DFT results

1. tetragonal Y₂PdAu₃Ge₄ [No. 115]: r2SCAN field gradient Vzz (Pd) -0.90 ×10²¹ V/m², quadrupole coupling size (Pd) 14.3 MHz, highest NQR line (Pd) 4.29 MHz
2. hexagonal BN, point defect Al_B: r2SCAN+rVV10 with HSE06 band edges (remark: further charges may be stable) transition level above valence band (0/-1) 5.05 eV, transition level below conduction band (0/-1) 0.47 eV, transition level above valence band (-1/-2) 5.05 eV, transition level below conduction band (-1/-2) 0.46 eV
3. Ba3Au2In3 [Cmcm], 197Au Mössbauer spectrum: r2SCAN quadrupole splitting (Au) 2.64 mm/s, field gradient Vzz (Au) 23.9 ×10²¹ V/m², field gradient's asymmetry (Au) 0.50
4. rhombohedral HgSn₂I₄ [No. 166]: r2SCAN+rVV10 field gradient Vzz (Hg) -2.10 ×10²¹ V/m², field gradient's asymmetry (Hg) 0.00, quadrupole coupling size (Hg) 19.6 MHz, highest NQR line (Hg) 9.81 MHz